Computed values

DFT-HSE06 run on Nb3Te4 (P63/m, no. 176) finished: calculated band gap = 0.0 eV; vs experiment: band gap = 0 eV (Nb3Te4 type, a metal, no gap)
DFT-HSE06 run on VTi2Si2 (P4/mbm, no. 127), +1% uniaxial strain along [110], other dimensions held finished: calculated band gap = 0.0 eV
DFT-HSE06 run on GeTe2 (Fdd2, no. 43), +3% biaxial strain in the (001) plane, other dimensions held finished: calculated band gap = 1.4 eV; vs experiment: GeTe2 (cubic): optical gap = 0.7 eV (film, annealed at 200 °C, crystallised, some Te-Te bonds, Tauc plot)
DFT-HSE06 run on K2H2S (I4/mmm) finished: calculated band gap = 4.5 eV
RS-DDH run on MgGa2GeN4 (I-42m), -1.5% uniaxial strain along [001], other dimensions held finished: calculated band gap = 3.8 eV
DFT-HSE06 run on Pt2LaSrSb2 (P-3m1, no. 164) finished: calculated band gap = 0.0 eV
B1WC run on Li3PO4 (P-43m, no. 215) finished: calculated band gap = 7.0 eV; vs experiment: Li3PO4 (γ, Pnma): band gap = 8.0 eV (single crystal)
DFT (LDA) run on GaMo4C2As (P-6m2, no. 187), on the lattice of V4GaC2As finished: calculated band gap = 0.0 eV
r²SCAN+rVV10 run on Zr3HfGe2N2 (P3m1, no. 156) finished: calculated band gap = 0.0 eV
MS0 run on C (Fd-3m), +1.2% biaxial strain in the (110) plane finished: calculated band gap = 4.9 eV; vs experiment: unstrained C (diamond, Fd-3m): band gap = 5.47 eV (300 K)
DFT-HSE06 run on SnZnP2 (P-4m2, no. 115), +2% biaxial strain in the (001) plane, other dimensions held finished: calculated band gap = 1.2 eV; vs experiment: unstrained SnZnP2 (I-42d): band gap = 1.45 eV (298 K)
DFT-HSE06 run on AcKSe2 (R-3m), -2% biaxial strain in the (0001) plane finished: calculated band gap = 3.2 eV
rVV10 run on Zn2CaP2 (P-3m1, no. 164), +3% uniaxial strain along [11-20] finished: calculated band gap = 0.5 eV
DFT-HSE06 run on low-cristobalite AlPO4 (C2221) finished: calculated band gap = 7.4 eV; vs experiment: AlPO4 (phase not stated): optical gap = 8.1 eV
HSE06+D3(BJ) run on Sn2ZrS4Se2 (P3m1, no. 156), at 2 GPa finished: calculated band gap = 1.0 eV
DFT-HSE06 run on Zn2AgZr3 (P4/mmm, no. 123), -0.8% biaxial strain in the (001) plane finished: calculated band gap = 0.0 eV
vdW-DF2 run on Zr2Ag4Se3S3 (Cm, no. 8) finished: calculated band gap = 1.0 eV
TPSS run on ZrTe (P4/nmm, no. 129), +2.4% biaxial strain in the (001) plane, other dimensions held finished: calculated band gap = 0.0 eV
DFT-HSE06 run on InPt2W (P4/mmm, no. 123) finished: calculated band gap = 0.0 eV
DFT-HSE06 run on ZrSiC2 (P3m1, no. 156), -1.2% biaxial strain in the (0001) plane finished: calculated band gap = 1.2 eV
AM05 run on TaAs (Immm, no. 71), on the lattice of TaSi finished: calculated band gap = 0.0 eV
HISS run on CuRuAlCo (I4/mmm, no. 139) finished: calculated band gap = 0.0 eV
DD-RSH-CAM run on orthorhombic-I HfO2 (Pbca, no. 61) finished: calculated band gap = 7.0 eV; vs experiment: HfO2 (phase not stated): band gap = 6.0 eV (gate oxide)
HSE03 run on CdBe3SeTe3 (Amm2) finished: calculated band gap = 2.5 eV